rhombohedral bismuth scandium telluride (BiScTe3) (R3m, No. 160)
functional: HSE06+D3
theoretical minimum direct energy gap: 0.783 eV